Simulation summary

compound, case, theory, remark, result
bilayer of WSiGeN4 (N-Si-N-W-N-Ge-N from the bottom) on MoSi2N4 in AbBcBbA CbBaBbC stacking, "anion positions in capital letters, lowest plane first, strained to remove the lattice mismatch", r2SCAN+rVV10, not checked against measurements, energy relative to AbBcBbA BaAcAaB stacking 44.37 meV per unit cell; interlayer separation measured between the facing planes of atoms 3.128 Å; ΔV (top vacuum − bottom vacuum) -556.0 mV; rigid-layer shear (C) mode frequency 8.7 cm⁻¹; out-of-plane rigid-layer mode frequency 28.1 cm⁻¹; electron transfer from the bottom layer to the top layer -0.02 ×10¹² cm⁻²
a bilayer of WSiGeN4 (N-Ge-N-W-N-Si-N from the bottom) on WSi2N4 midway between AbBcBbA BaAcAaB and AbBcBbA CbBaBbC stacking, "sites lettered from the bottom, anions in capitals, strained to a common lattice", LDA, not checked against measurements, energy relative to AbBcBbA BaAcAaB stacking 32.64 meV per unit cell; interlayer separation measured between the facing planes of atoms 3.047 Å; ΔV (top vacuum − bottom vacuum) 543.1 mV